According to DFT (r2SCAN), amorphous Si₀.₅₈Al₀.₁₅B₀.₁₄Sr₀.₁₃O₀.₆₉N₀.₆₉ (remark: a learned potential made the glass) has a dielectric constant κ (static) of 8.77.
At the r2SCAN+rVV10 level, amorphous Si₀.₈₇Al₀.₁₃O₁.₇₆₆N₀.₁₁₃ (remark: a learned potential made the glass) shows a dens. of 2.411 g/cc, an elastic modulus of 82.2 GPa, a ⟨CN_cation⟩ of 4.00, a mean bond distance of 1.645 angstrom and a per-atom formation energy of -2.83 eV per atom.
According to r2SCAN with HSE06's shift, amorphous Sb38As25Se37 (remark: a learned potential made the glass) has an index of refraction at 1550 nm of 4.077.
At the r2SCAN+rVV10 level, amorphous Hf₀.₆₂Zr₀.₁₇La₀.₁₃Y₀.₀₈O₁.₂₆₃N₀.₄₂₁ (remark: a learned potential made the glass) shows a dens. of 8.092 g/cc, an elastic modulus of 136 GPa, a ⟨CN_cation⟩ of 6.18, a mean bond distance of 2.203 angstrom and a per-atom formation energy of -3.19 eV per atom.